Simulation summary

With DFT-r2SCAN, we obtain for cubic Rh$_{2}$In$_{3}$Sb (Pn$\bar{3}$m, #224) an incompressibility of 112 GPa.
With DFT-r2SCAN, we obtain for rhombohedral Ti$_{3}$Ge$_{2}$N$_{6}$ (R$\bar{3}$m, #166) a modulus of elasticity in shear of 85 GPa and an E-modulus of 204 GPa.
With r²SCAN+rVV10, we obtain for tetragonal KInGe$_{4}$Se$_{6}$S$_{4}$ (I$\bar{4}$, #82) a formation energy per atom of -0.50 eV/atom.
Calculations on a neutral O vacancy in Tl3Y5O12 (Pba2) (O-rich) with DFT-HSE06 yield a formation energy of 2.21 eV.
Calculations on tetragonal Ti$_{5}$CoSb$_{2}$ (I4/mcm, #140) with DFT-r2SCAN yield an atomic volume of 17.3 A^3/atom.
With DFT-HSE06, we obtain for monoclinic La$_{4}$Y$_{2}$O$_{9}$ (C2/m, #12) a computed E$_{gap}$ of 5.43 eV.
Calculations on BaCaSiO4 (P212121) with DFT-r2SCAN yield an incompressibility of 79 GPa.
Calculations on SrSn3Se4 (R-3m) with DFT-HSE06 yield a computed E$_{gap}$ of 0.46 eV.
With DFT-r2SCAN, we obtain for the (110) surface of YZrRe2Os2 (Cmc21) a work function Φ of 3.40 eV.
Calculations on SrIr2Si2 (P4/nmm) with DFT-r2SCAN yield a net magnetic moment μ of 0.00 μ_B/atom.
Calculations on rhombohedral Zr$_{3}$C$_{2}$O$_{2}$ (R$\bar{3}$m, #166) with DFT-r2SCAN yield a mass density of 6.32 g cm⁻³, an E$_{compound}$ − E$_{competing}$ phases of 123 meV/atom, an energy of cohesion of 7.47 eV/atom and an electronic DOS g(E$_{F}$) of 0.05 per eV per atom.
With DFT-r2SCAN, we obtain for hexagonal Sc$_{2}$Zr$_{3}$Si$_{3}$ (P6$_{3}$/mcm, #193) an average vacancy-set energy of 2.76 eV.